DFT results

RhAl (space group #221), I at a vacancy trap on the Rh sublattice / RPBE on rescaled r2SCAN geometries (remark: not checked against measurements; the small cell strains the interstitial, raising its energy) / log₁₀ cv for 50% I trapping at 100 °C (cv in vacancies per host atom): -77.6 / log₁₀ cv for 50% I trapping at 400 °C (cv in vacancies per host atom): -42.9 / log₁₀ cv for 50% I trapping at 800 °C (cv in vacancies per host atom): -26.9
rutile GeO2, phosphorus on the oxygen site, μi = μi(pure element) for every species / DFT-HSE06 (remark: not checked against measurements) / defect formation energy at the valence band maximum (q = -1): 11.19 eV
vacuum-separated ZrO2 (101) slab containing 6 cation planes and constructed from the tetragonal structure (space group P42/nmc), indices referred to a 3.6 × 3.6 × 5.2 Å cell, clean surfaces, 2 Ga substituting for Zr and 1 O vacancy per 45 Å² surface cell, dopants in the top cation layer / one-shot HSE06 on r2SCAN+rVV10 orbitals and geometries (remark: not checked against measurements) / ΔE_sol per Ga, β-Ga2O3 → m-ZrO2: 0.253 eV per Ga
In-Ga-Zn oxide (amorphous, 2:1:1 metal atomic ratio), O atom (of a hydroxyl; neighbours In at 2.12 Å (which has 6 O), In at 2.12 Å (6 O); H at 0.966 Å; 0.97 Å from the defect) at interstitial H (charge +1; as a hydroxyl; nearest metals In at 2.5 Å, In at 2.5 Å, Ga at 2.5 Å, Ga at 2.5 Å and In at 2.9 Å) / DFT-r2SCAN (remark: not checked against measurements; a learned potential made the glass; without the cell's charged background, about 0.2 eV higher per unit of positive charge; with the core hole its sign may differ) / ΔEB(O 1s, initial state) with respect to the pristine-film O average: 0.91 eV / initial-state O 1s core-level shift (CLS) from the same atom's binding energy in the pristine structure: 1.37 eV
free-standing (-111) slab of monoclinic (P21/c) Hf0.5Zr0.5O2 with 6 cation layers, alternate hafnium and zirconium planes, bare faces, 1 barium in place of hafnium and 1 oxygen vacancy per 44 Å² cell, dopants in the second cation layer / r2SCAN on r2SCAN+rVV10 geometries (remark: the same calculation in r2SCAN+rVV10 missed its lab check) / energy change on moving Ba out of the middle of the film, negative if favorable: -0.258 eV per Ba
CH3CH2I* dissociation to CH3CHI* + H* on CO/Ru(0001) with 9.8 CO species/nm², A = 1.02 nm² / r2SCAN+rVV10//rev-vdW-DF2 (remark: the same calculation in rev-vdW-DF2 missed its lab check on clean surfaces' barriers; an adsorbed state may be short-lived; further bonds break past the saddle) / Ea of the reverse step, with the products adsorbed apart as the reference: 0.42 eV
the reaction Hf(CH3O)(MeCp)(CH3)* → Hf(CH3O)(MeCp)* + CH3* on Hf/N-terminated HfN(100) / harmonic transition-state theory on optB88-vdW//rev-vdW-DF2 (remark: the same calculation in rev-vdW-DF2 missed its lab check on barriers; the saddle has no imaginary mode on a rigid slab) / log10(kf/s⁻¹) at 200 °C: 5.9 / log10(kf/s⁻¹) at 300 °C: 7.1 / log10(kf/s⁻¹) at 400 °C: 7.9 / log10 of the backward rate constant in site⁻¹ s⁻¹ at 300 °C and unit coverages: 7.1
amorphous InGaZnO4 surface model (OH coverage = 6.9 nm⁻²), band of the symmetric C-H stretch of CH3 bonded to Al (2 modes per cell) at the reacting site after the step O-H* + AlMe3 → O-AlMe2* + CH4, simulation cell of 1.2 nm² / DFT-PBEsol (remark: one small patch, and a learned potential made the glass; the product may have lower forms) / average length of the bonds undergoing the stretching vibration: 1.107 Å
polar orthorhombic (Pca21) Hf0.5Zr0.5O2 with Eu on 12.5% of the cation sites and compensating vacancies on 3.12% of the O sites, stress-free, one quasi-random Hf14Zr14Eu4O62 cell, uniform polarization reversal with oxygen crossing the cation planes, through Pbcm / r2SCAN+rVV10 (remark: this method missed its lab check; real films switch at far lower fields) / forward intrinsic coercive field (maximum-slope estimate from the switching path): 19.9 MV/cm / intrinsic coercive field from the maximum slope of the switching path, backward: 28.9 MV/cm
In-Ga-Zn oxide (amorphous, 3:2:1 metal atomic ratio), O atom (bonded to 2 In and 1 Ga at 1.85 to 2.25 Å), defect-free, melt-quenched sample 8 / DFT-r2SCAN (remark: such values missed their lab check; a learned potential made the glass) / ¹⁷O quadrupolar coupling constant C_Q: 5.05 MHz / EFG tensor asymmetry: 0.43
MoF5 on Si-terminated tetragonal MoSi2(112) with 14.5 preadsorbed F atoms per nm², A = 1.24 nm² / RPBE//rev-vdW-DF2 (remark: the same calculation in rev-vdW-DF2 missed its lab check on clean surfaces; the surface itself rearranges; the layer rearranges into a lower form than its reference; an adsorbed state may be short-lived; it may split as it lands; the layer has a lower arrangement that the search missed; may include a further rebuilding of the surface) / adsorption energy (negative values indicate binding): 0.09 eV
bilayer of MoSSe (S-Mo-Se from the bottom) on MoSSe (Se-Mo-S from the bottom) sliding from AbA BcB to AbA CaC stacking, biaxially strained by -4%, stacking written from the bottom layer up, anion sites capitalized / optB86b-vdW (remark: not checked against measurements; sensitive to the choice of valence shells) / line energy of a shear domain wall in the Frenkel-Kontorova model: 1.027 eV/nm / tensile domain-wall energy per unit length in the FK model: 1.631 eV/nm / tensile DW width (FK model): 7.05 nm